{"compound": "clean Ru(0001)", "system": "reaction AlEt3 → AlEt2* + Et* (AlEt3 = triethylaluminium) at a full inhibitor layer of (dimethylamino)trimethylsilane (bound by SiMe3(NMe2) → SiC5H14N* + ½ H2; 1.9 per nm²), less one molecule per cell,, supercell area 1.57 nm², p_gas = 10 Pa", "method": "transition-state theory on r2SCAN+rVV10", "remark": "not checked against measurements; other bonds change too; the product can fall back, so it assumes a further step that takes 1 s; with estimated vibrations", "lg(r_net / s⁻¹) per site, competing pathways excluded, T = 150 °C": 2.9, "lg(r_net / s⁻¹) per site, competing pathways excluded, T = 250 °C": 2.4, "lg(r_net / s⁻¹) per site, competing pathways excluded, T = 350 °C": 2.0}
{"compound": "a-HfO₂ with a surface OH coverage of 6.7 per nm²", "system": "reaction O-H* + HfI4 → O-HfI3* + HI at a full inhibitor layer of trimethoxy(propyl)silane (bound by Si(nPr)(OMe)3 + H* → SiC5H13O2* + CH4O; 2.5 per nm²), supercell area 1.19 nm², p_gas = 10 Pa", "method": "transition-state theory on HSE06-D3(BJ)//r2SCAN+rVV10", "remark": "not checked against measurements; an unconfirmed saddle; one patch of a glass that a learned potential made; the separated products may be too high; with estimated vibrations", "lg(r_net / s⁻¹) per site, competing pathways excluded, T = 150 °C": 1.1, "lg(r_net / s⁻¹) per site, competing pathways excluded, T = 250 °C": 0.5, "lg(r_net / s⁻¹) per site, competing pathways excluded, T = 350 °C": 0.2}